1. gas-phase protolysis NiCp2 + CH3C(O)OH → Ni(CH3C(O)O)Cp + CpH: ωB97M-V//ωB97X-D3(BJ) Eckart tunneling factor at the highest transition state (100 °C) 3.9, Eckart tunneling factor at the highest transition state (200 °C) 2.2, Eckart tunneling factor at the highest transition state (300 °C) 1.7, Eckart tunneling factor at the highest transition state (400 °C) 1.5
2. Sn_5 cluster on H-terminated 4H-SiC(0001) (one H per top-layer Si atom), lowest-energy geometry found, no chemical reaction with the support: PBEsol (remark: the same calculation in r2SCAN+rVV10 missed its lab check; the program warned about an electronic state) binding energy per atom against free atoms (positive if bound) 2.75 eV
3. F_i defect in amorphous In-Ga-Zn oxide, cation ratio In:Ga:Zn = 1:3:2, mean of the values at the individual sites: r²SCAN + transition-state theory (remark: a learned potential made the glass; not checked against measurements; a lower hop is often missed; one hop doesn't show how mobile it is) log10 of the lowest-barrier hop's rate per second (charge -1, F moves to another place, at 100 °C) -1.6, log10 of the lowest-barrier hop's rate per second (charge -1, F moves to another place, at 250 °C) 2.5, log10 of the lowest-barrier hop's rate per second (charge -1, F moves to another place, at 400 °C) 4.8
4. gaseous EtCp, name: ethylcyclopentadienyl radical: G0W0@ωB97X-D3(BJ)//ωB97X-D3(BJ) (remark: not checked against measurements) binding energy of occupied level 13 (counted from the highest, with levels of like energy grouped) 16.7 eV, binding energy of occupied level 14 (counted from the highest, with levels of like energy grouped) 17.4 eV, binding energy of occupied level 15 (counted from the highest, with levels of like energy grouped) 17.9 eV, binding energy of occupied level 16 (counted from the highest, with levels of like energy grouped) 20.4 eV, binding energy of occupied level 17 (counted from the highest, with levels of like energy grouped) 22.2 eV, binding energy of occupied level 18 (counted from the highest, with levels of like energy grouped) 22.5 eV
5. Sr-substituted polar orthorhombic Hf₀.₂₅Zr₀.₇₅O₂ with Sr on 3.12% of cation sites and 1.56% of the O sites vacant to compensate it, 0 GPa, one Zr₂₄Hf₇SrO₆₃ quasirandom supercell, spatially uniform +P to −P switching, tetragonal pathway: HSE06 on r²SCAN+rVV10 geometries calculated band gap (at the transition state) 5.35 eV
6. a 5-layer stack of WS2 in AbA CaC AcA CaC AcA stacking, sites lettered from the bottom, anions in capitals: optB86b-vdW (remark: not checked against measurements; this method probably binds layers somewhat too strongly) interlayer binding energy (per interface) 25.33 meV/Å²
7. amorphous GaZnO_x (Ga/Zn = 1/1), O atom (bonded to 3 Ga; 2.75 Å from the defect) at an O vacancy holding one H (charge -1; as H on metal; the missing O was bonded to 2 Ga and 1 Zn; nearest metals Ga at 1.7 Å, Ga at 2.0 Å, Zn at 2.2 Å, Ga at 3.6 Å and Ga at 3.6 Å): r²SCAN (remark: not checked against measurements; a learned potential made the glass; metals trap two of the electrons; without the cell's charged background, about 0.2 eV higher per unit of positive charge; with the core hole its sign may differ) initial-state O 1s binding-energy shift (relative to its element's mean in the defect-free film) 0.63 eV, initial-state O 1s binding-energy shift (relative to the same atom without the defect) -0.12 eV
8. Si(100)-(2×1), with one F on each dimer atom, etch step F(g) → F (on the site's own Si), with the surface's Si-Si parted (the first reaction of F• near the Si-Si dimer bond of (*Si)2(*SiF)SiF; biaxially strained by -2%), 1.14 nm² cell: r²SCAN+rVV10 (remark: this method missed its lab check on barriers; a barrierless path may exist; another bond may react more easily; semilocal DFT tends to lower or remove radicals' barriers; the etchant has already bound at the start; the saddle may be that of another motion) activation barrier (from the start of the path) 0.29 eV, transition-state energy (relative to the separated reactants) -3.05 eV
9. tungsten disilicide (WSi₂) in I4/mmm, #139, C substituting for W in an off-center position: PBEsol (remark: not checked against measurements; may not be converged with the cell's size) formation energy relative to that of C's most stable site (extreme W-rich limit, where a native defect costs no energy) 5.94 eV, formation energy relative to that of C's most stable site (extreme Si-rich limit, where a native defect costs no energy) 0.00 eV, formation energy relative to that of C's most stable site (chemical potentials midway between their two extremes) 1.99 eV
10. gas-phase reaction Ru(C2H5)Cp(CO) + C6H5OH → RuH(OC6H5)(C2H5)Cp(CO), second reactant: a molecular model of a phenolic hydroxyl; surface modeled: an oxidised carbon mask, or a resist: ωB97X-D3(BJ) (remark: a species has a lower, rearranged form; the path may end in a higher isomer of the product) zero-point contribution to the reaction enthalpy 0.6 kJ/mol
11. O_N defect near the interface of Si₃N₄ with the polar faces of GaN, depth 3.9 Å in the GaN, Ga-polar (0001) face against Si₃N₄, interface 1: HSE06 (remark: one site in one model; shallow levels aren't counted) stable charge across the gap of GaN 1 e
12. molybdenum mononitride (MoN) in Pnma, #62, vacancy-mediated Re diffusion, replacing molybdenum, paired with a molybdenum vacancy, axes b < c < a, rich limits from the pure elements or spontaneous vacancy formation, competing compounds not considered: RPBE on r²SCAN geometries (remark: the same calculation in r2SCAN missed its lab check; the perfect host can distort, which makes this less sure; diffusion in real samples may be far faster) activation energy of diffusion with equilibrium vacancies (Mo-rich) 3.03 eV, activation energy of diffusion with equilibrium vacancies (N-rich) 2.59 eV